First-principles data

[HSE06 hybrid DFT] orthorhombic ReWNb₂S₈ (space group #38) (remark: doubtful: it includes the strain energy of another functional's geometry): energy relative to the Pmm2 order with 0% unlike pairs = -73.69 meV/atom